Simulation summary

Q: What does LDA give for CeCu₃GaAl in P2/m ((010) in-plane biaxial strain of +2.4%) (remark: doubtful)?
A: The electronic DOS in a window of about ±0.2 eV centered on the Fermi energy is 1.120 states/eV per atom.

Q: What does PBEsol+D3 give for ordered Al₀.₅Ga₀.₅As in P1?
A: The atomic volume is 23 Å³ per atom.

Task: estimate the PBEsol result for CaSc₂HfO₆ in P4/mmm (remark: doubtful).
Answer: directional harmonic mean hole mass ⟨1/mh*⟩⁻¹ 0.971 m₀

Task: estimate the WC result for Zn₂Cd₃S₄Te in I-4m2 (remark: doubtful: it includes the strain energy of another functional's geometry).
Answer: formation energy -0.6 eV/atom

Q: What does GW (G0W0@PBE) give for rock-salt CaS in Fm-3m?
A: The theoretical energy band gap is 4.3 eV.
In experiments on it, the band gap is 4.4 eV (indirect).

Q: What does PET-MAD-S 1.6 (machine-learned potential) give for AuAg9In2 in Cmmm?
A: The atomic volume is 18 Å³ per atom.

Q: What does PBEsol give for GaAlB₂N₄ in P3m1?
A: The cell length a is 2.862 Å, the lattice parameter c is 9.453 Å, the density ρ is 4.318 g/cm3 and the average nearest-neighbor distance ⟨dNN⟩ is 1.646 Å.

Q: What does PBE+D3(BJ) give for BiNbI₈ in C2/m?
A: The atomic volume is 39 Å³ per atom.

Task: estimate the PBE result for CuGaS2 in P4/mmm.
Answer: formation energy -0.3 eV/atom

Q: What does PBE give for WCSe in C2/m (using the WCS cell parameters)?
A: The electronic DOS in a window of about ±0.2 eV centered on the Fermi energy is 0.444 states/eV per atom.

Task: estimate the PET-OMat-S (machine-learned potential) result for TaGeSi in I4mm (+1% uniaxial strain along [110]).
Answer: E_strained − E_unstrained 1.612 meV per atom and uniaxial stress σ (positive in tension) 3.182 GPa

Task: estimate the rSCAN result for a sheet of NbW2S5Se (remark: doubtful).
Answer: work function φ 5.8 eV

Q: What does PBEsol give for ordered Si₀.₅Ge₀.₅ in P2₁/m ((001) in-plane biaxial strain of +2.4%)?
A: The E_strained − E_unstrained is 13.63 meV per atom and the average in-plane stress (tensile positive) is 4.133 GPa.

Task: estimate the AM05 result for Mg2CdZnO4 in Pm.
Answer: transverse wave speed cT in a polycrystalline solid 2.730 km/s and Debye temperature derived from elastic moduli 389.8 K

Q: What does MACE-MPA-0 (machine-learned potential) give for Ti₃CN₂ in Immm?
A: The min. optical phonon freq. at Γ (imag. as negative) is 196.7 cm⁻¹.

Q: What does PBEsol give for CoAgCu3 in I4mm?
A: The electronic DOS in a window of about ±0.2 eV centered on the Fermi energy is 0.679 states/eV per atom, the DOS spin polarization near EF is -59.78 % and the largest single-site spin moment (m_max) is 1.571 μ_B.